DFT results

| Crystal | Symmetry | System | Theory | Result |
|---|---|---|---|---|
| Ba₄La₂RuSbO₁₂ | C2/m | at a temperature of 300 K | r2SCAN | κ_lat (a axis) 1.5 W/(m·K); phonon thermal conductivity along b 1.4 W/(m·K); lattice thermal conductivity along the c axis 1.4 W/(m·K) |
| huntite-type LaFe₃(BO₃)₄ | - | at a temperature of 300 K | r²SCAN+U | lattice heat conductivity 4.2 W/(m·K); isotopically pure κph 4.2 W/(m·K); lattice thermal conductivity at a grain size of 100 nm 3.6 W/(m·K); lattice heat diffusivity 1.6 mm²/s; isochoric heat capacity per unit volume 2.57 MJ/(m³ K); anharmonic phonon line width in % of frequency (heat-capacity-weighted average) 2.0 |